r²SCAN on r²SCAN+rVV10 geometries gives a surface Zn atom (bonded to 3 O, and to Cl of the adsorbate; 1.3 Å below the adsorbate-free surface's top heavy atom) beside reacted Si2Cl6 (split into Cl5Si2 (on O) and Cl (on Zn)) on (0001)-oriented wurtzite-phase ZnO, surface-hydroxylated to 5.6 bridging OH groups/nm² (coverage 0.92 per nm²) (remark: the slab has an unscreened polarization field; other products may be lower) a net Bader charge of the zinc atom in the ground state of 1.25 e and a Bader charge of Zn with the core hole (hole charge included) of 1.83 e.